Calculated properties

* disordered RuO2 layer on Ru(0001), with 3.8 OH per nm² (a model of ruthenium's native oxide), trimethylaluminium adsorbed, slab cell with a surface area of 1.57 nm²: r²SCAN+rVV10 (remark: a lower, reacted state exists; includes a change of the surface's moments; includes a rearrangement of the surface; one patch of a glass that a learned potential made) adsorption-induced dipole moment per cell, positive if its positive end points away from the surface 0.74 e Å, adsorption-induced work function change -0.85 eV, zero-point energy correction to the adsorption energy 0.15 eV, adsorption entropy from harmonic vibrational frequencies at 250 °C and 1 bar -222 J/(mol K)
* silicon (100)-(2×1) surface in which every dimer carries one NH2 group and one hydrogen atom (NH2 always on the same side of the row), Mo(CO)6 adsorbed, slab cell with a surface area of 1.18 nm²: r²SCAN+rVV10 adsorption-induced dipole moment per cell, positive if its positive end points away from the surface 0.00 e Å, zero-point energy correction to the adsorption energy 0.02 eV, adsorption entropy from harmonic vibrational frequencies at 250 °C and 1 bar -173 J/(mol K)